compound; symmetry; functional; energy of formation [eV/atom]
monoclinic AgBi₂Se₃Cl; P2₁/m, no. 11; r²SCAN+rVV10; -0.5